Simulation summary

At the r2SCAN+rVV10 level, a neutral Be atom on Ga's site in GaN(0001)-(2×2):H with N adatoms (periodic surface cell, 1.05 nm²) (remark: this method missed its lab check; includes a rearrangement of the surface; may include the trapping of the dopant's carrier; the polar slab has an unscreened field) shows a segregation energy from the fifth atomic layer to the top atomic layer (a site that bears an adatom) (negative if favourable) of -0.79 eV and a third-atomic-layer segregation energy referenced to the fifth atomic layer (negative if exothermic) of -0.63 eV.